Calculated properties

At the HSE06 on r2SCAN geometries level, an In atom (bonded to 6 O; 3.43 Å from the defect) at interstitial H (charge -1; as H on metal; nearest metals Zn at 1.7 Å, Zn at 1.7 Å, Zn at 2.1 Å, In at 3.4 Å and Zn at 3.5 Å) in a-InZnO (In:Zn = 1:1) (remark: such values missed their lab check, which had only other elements; a learned potential made the glass; usually not the lowest form at this charge; includes a lasting rearrangement of the glass) shows a quadrupole coupling C_Q of ¹¹⁵In of 241 MHz.

At the HSE06 on r2SCAN geometries level, an In atom (with a share of the trapped electrons; neighbours O at 2.11, 2.21 and 2.22 Å; nearest metal Zn at 2.61 Å; 2.76 Å from the defect) at interstitial H (charge -1; as a hydroxyl; nearest metals In at 2.5 Å, In at 2.6 Å, In at 2.8 Å, In at 2.9 Å and In at 3.3 Å) in amorphous In-Zn oxide (In:Zn = 1:2) (remark: such values missed their lab check, which had only other elements; a learned potential made the glass; metals trap two of the electrons, and in HSE06 such forms are almost never as stable as charge +1; includes a lasting rearrangement of the glass) shows a quadrupole coupling C_Q of ¹¹⁵In of -451 MHz and a field-gradient asymmetry η of 0.37.